Computed values

Ba3SrTi4O12 (space group I4mm, No. 107) by r2SCAN => net magnetization 0.00 μB per atom
SrCa(O2)2 (space group C2, No. 5) by r2SCAN => modulus of elasticity in shear 39 GPa, E 102 GPa
Ba5In3HfNb3O18 (space group C2/m, No. 12) by r2SCAN => modulus of elasticity in shear 90 GPa, E 227 GPa
ZnBe3Se4 (space group C2) by HSE06 => calculated Eg 3.56 eV